Computed values

cleavage of the Sn–O bond by aqueous OH⁻ in the Sn(OH)3-OSn(OH)3 cluster model of SnO2, explicit solvation by 3 extra waters, 1 molar etchant, hydrolytic mechanism; PBE0-D3(BJ)/SMD//B3LYP-D4 (remark: this method missed its lab check; the change with temperature is unreliable; the metal has fewer neighbors than in many solids, so may react far more easily than its film; the metal may hold too few waters; ωB97M-V's barriers on metals are below measured ones; forms with a further bridge, which can be much lower, were left out); per-bond log10 TST rate (rate in s⁻¹) for 1 M etchant at T = 80 °C: 6.9
amorphous InGaZnO_x (In/Ga/Zn molar ratio 1/3/2), O atom (neighbours Ga at 1.85 Å (which has 4 O), Ga at 1.87 Å (4 O), In at 2.13 Å (5 O)), melt-quench model no. 7, without defects; HSE06 ΔSCF on r²SCAN geometries (remark: not checked against measurements; a learned potential made the glass); O 1s core-level binding energy shift relative to the O average in the defect-free film: 0.38 eV
AlN (wurtzite, overall cation-site occupancy: Mg 12.5%, Hf 12.5%, dopants only in every other basal plane), fully relaxed Al36Mg6Hf6N48 supercell; r²SCAN; static dielectric constant perpendicular to c at fixed strain: 8.78; clamped static relative permittivity along the c axis: 10.40
bare TiN(100) versus amorphous SiO2 with 4.1 OH per nm², initial uptake of (1-ethyl-1,4-cyclohexadiene)(ethylbenzene)ruthenium after the inhibitor pyridine (100 Pa; a layer with a one-molecule gap in each cell wherever it stays), precursor at 10 Pa; transition-state theory on rev-vdW-DF2//r²SCAN+rVV10 (no better than guessing on published processes) (remark: this method missed its lab check on sticking probabilities; first steps on ideal surfaces, not a film's selectivity; one patch of a glass that a learned potential made; the limits are for a further step that takes 1 s or no time; the reference surface relaxed to a lower form; the slab has a lower form; this approach missed its lab check on selectivity; uptake on SiO2 is rough; uptake on TiN(100) may be too low); lower limit of log10 of the uptake rate on TiN(100) over that on SiO2 at 150 °C: -54.5; lower limit of log10 of the uptake rate on TiN(100) over that on SiO2 at 250 °C: -44.1; lower limit of log10 of the uptake rate on TiN(100) over that on SiO2 at 350 °C: -36.9; upper bound on log10(r_TiN(100)/r_SiO2) at 150 °C: -48.4; upper bound on log10(r_TiN(100)/r_SiO2) at 250 °C: -36.3; upper bound on log10(r_TiN(100)/r_SiO2) at 350 °C: -29.7
pristine Mo(110), O atom (bonded to C, and to 2 Mo of the surface) of intact adsorbed RuCpEt(CO)2, 0.89 nm⁻² coverage; r²SCAN ΔSCF on r²SCAN+rVV10 geometries (remark: its lab check passed, but had no case like this); E_B(O 1s) (E_F = 0, calibrated to one experimental line): 531.38 eV
ZrO2 in the tetragonal P42/nmc structure with Er replacing 6.25% of the cations, charge-balanced by vacancies on 1.56% of the O sites, σ = 0, single SQS configuration, Zr30Er2O63; r²SCAN+rVV10; crystallographic density: 6.288 g/cm3; effective polar phonon frequency: 227 cm⁻¹
α-quartz SiO2(0001) with a surface concentration of geminal silanols of 9.7 × 10¹⁴ cm⁻², ordered monolayer of the aminosilane C12H29NSi (O-H* + R-SiMe2(NMe2) → O-SiMe2R* + HNMe2, R = octyl), 3.25 × 10¹⁴ molecules/cm², 2 per cell; optB88-vdW on rev-vdW-DF2 geometries (remark: this kind of calculation missed its lab check; such changes were mostly too negative); ΔΦ (vacuum level shift, no band bending): -1.41 eV
pair of neutral C and Mo atoms in vacuum, lowest electronic state obtained, classical binary collision, repulsive part of the potential only, molybdenum on carbon at rest, incident energy in the lab frame; scalar-relativistic r²SCAN (remark: not checked against measurements); nuclear stopping cross section per target atom at a projectile energy of 899 eV: 427 eV Å²; nuclear stopping cross section per target atom at a projectile energy of 2697 eV: 770 eV Å²; nuclear stopping cross section per target atom at a projectile energy of 8989 eV: 1200 eV Å²; nuclear stopping cross section per target atom at a projectile energy of 26966 eV: 1580 eV Å²
wurtzite GaN with 8.33% La on the cation sublattice, (0001) growth plane, +2% biaxial strain, disorder represented by a single quasi-random Ga44La4N48 supercell; r²SCAN+rVV10; crystallographic density: 6.029 g/cm3; effective polar phonon frequency perpendicular to the c axis: 476 cm⁻¹; effective polar optical phonon frequency parallel to the c axis: 460 cm⁻¹
β-Si3N4(0001) surface with 6.0 NH2 and 6.0 NH groups per nm², surface N atom (bonded to 2 H, and to C of the adsorbate; 1.7 Å above the adsorbate-free surface's top heavy atom) beside reacted MeCHO (turned into C2H6NO (with NH2 from the slab, on Si)), 0.67 nm⁻² coverage; HSE06 ΔSCF on r²SCAN+rVV10 geometries (remark: its lab check passed, but had no case like this; other products may be lower); N 1s core-level binding energy (CLBE, from the surface's pre-adsorption vacuum level, aligned to one measured peak): 403.15 eV; N 1s binding energy shift relative to the substrate peak: 2.71 eV
bare amorphous Al2O3, reaction AlCl3(py)* + pyridine(g) → AlCl3(py)2* (py = pyridine) at a top Al atom (originally bonded to 3 O), 1.11 nm² cell; rev-vdW-DF2//r²SCAN+rVV10 (remark: not checked against measurements; a state may be metastable; crowded by its periodic images; one patch of a glass that a learned potential made); ligand uptake energy (negative = exothermic): -0.62 eV
single Mo adatom on Ag-substituted Cu(100) (Ag in 1/4 of the top layer); r²SCAN+rVV10 (remark: the added element's arrangement is assumed); nearest-neighbour distance to Cu at the saddle point for the most facile hop: 2.45 Å; saddle-point height over the outermost atom of the clean surface, lowest-energy hopping path: 1.84 Å; Bader charge at the saddle point of the lowest-barrier hop: 0.35 e; absolute Hirshfeld spin moment of the adatom at the saddle point of the easiest hop: 4.51 Bohr magnetons
gas-phase ion-pair formation e⁻ + HNEtMe → NHEt⁺ (rearranged) + CH3⁻ + e⁻, parent molecule: ethylmethylamine; PBE0-D3(BJ)//ωB97X-D3(BJ) (remark: not checked against measurements); thermodynamic threshold energy at 0 K: 8.78 eV
hexagonal Ru (ruthenium) in P6_3/mmc, no. 194, (01-16) slab, off-cut from (0001), not reconstructed; GGA-PBEsol (remark: not checked against measurements); E_surf: 3.41 J m-2
4H-SiC(0001) surface with each topmost Si atom terminated by one OH group, band of the O-H stretch of hydrogen-bonded OH bonded to Si (3 modes per cell) at the reacting site before the step O-H* + SiMe3(NMe2) → O-SiMe3* + HNMe2, simulation cell of 1.0 nm²; r²SCAN+rVV10 (remark: an idealized termination; rough for a hydrogen-bonded group); fundamental frequency in the Morse oscillator model: 3448 cm⁻¹
tetragonal YRu2Si2 in I4/mmm, no. 139, grain-boundary-free, perfectly rough surfaces (p = 0), orientationally averaged; r²SCAN + a Boltzmann size-effect model (remark: not checked against measurements; its bulk resistivity comes from a calculation that missed its lab check); thin-film resistivity at 295 K and 5 nm thickness: 29.5 μΩ-cm; thin-film resistivity at 295 K and 10 nm thickness: 22.8 μΩ-cm; thin-film resistivity at 295 K and 20 nm thickness: 19.2 μΩ-cm; thin-film resistivity at 295 K and 50 nm thickness: 17.2 μΩ-cm
cubic W (tungsten) in Im-3m, no. 229, point defect B(i); LAK + defect scattering theory (remark: spin-orbit coupling would change it); residual resistivity per atomic percent in the dilute limit: 7.08 μΩ cm per at.%
gaseous CHClBr, name: bromochloromethyl radical; B2GP-PLYP-D3(BJ)//ωB97X-D3(BJ); adiabatic ionisation potential (AIP): 8.13 eV
amorphous In-Ga oxide (In:Ga = 1:1), Ga atom (bonded to 4 O; to 5 O without the defect; 2.98 Å from the defect) at interstitial H (charge -1; as H on metal; nearest metals Ga at 1.7 Å, In at 2.0 Å, In at 2.7 Å, Ga at 3.0 Å and In at 3.6 Å); r²SCAN (remark: such values missed their lab check; a learned potential made the glass; usually not the lowest form at this charge); ⁷¹Ga quadrupole coupling C_Q (eQV_zz/h): -14.1 MHz; η (EFG): 0.46
gaseous SiH2ClNHN(CH3)2; ωB97X-D3(BJ); molecular dipole moment: 2.72 D
a-InGaZnO4 at a low density of 5.53 g/cm³, Zn atom (bonded to 3 O and 1 H; to 4 O without the defect; 1.55 Å from the defect) at an O vacancy holding one H (charge +1; as H on metal; the missing O was bonded to 1 In and 2 Zn; nearest metals Zn at 1.5 Å, Zn at 1.6 Å, In at 2.5 Å, Ga at 2.9 Å and Zn at 3.4 Å); LAK on r²SCAN geometries (remark: such values missed their lab check; a learned potential made the glass); nuclear quadrupole coupling constant C_Q of ⁶⁷Zn: -27.9 MHz
tetragonal TiPt8 in I4/mmm, no. 139; r²SCAN (remark: not checked against measurements); ρ₀λ product along a (constant mean free path approximation): 7.87 ×10⁻¹⁶ Ω m²; ρλ along the c axis at constant λ: 7.00 ×10⁻¹⁶ Ω m²; orientation-averaged ρ₀λ figure of merit in the constant-mean-free-path approximation: 7.56 ×10⁻¹⁶ Ω m²
amorphous In-Ga oxide (In:Ga = 1:5), Ga atom (neighbours O at 1.84, 1.84, 1.86 and 1.89 Å; nearest metal Ga at 2.92 Å; 4.32 Å from the defect) at an O vacancy (charge +1; the missing O was bonded to 1 In and 2 Ga; nearest metals Ga at 1.8 Å, In at 2.0 Å, Ga at 2.5 Å, Ga at 3.4 Å and Ga at 3.5 Å); HSE06 on r²SCAN geometries (remark: a learned potential made the glass); s-channel spin population in the atom's projector augmented-wave sphere: 0.005 electrons; spin-up minus spin-down p occupancy of the atom's PAW sphere: 0.005 electrons; local d spin magnetization in the PAW sphere: 0.000 electrons
hydroxylated anatase TiO2(001) (4.7 terminal OH per nm²) with adsorbed TiBr4, adsorbed without dissociation, 0.78/nm²; rev-vdW-DF2//r²SCAN+rVV10 (remark: not checked against measurements; the real surface's reconstruction is left out); electronic adsorption energy ΔE_ads, exothermic negative: -0.56 eV